Se4 Sn1 Sr3 in #123 by DFT-HSE06 -> calculated least direct gap 1.02 eV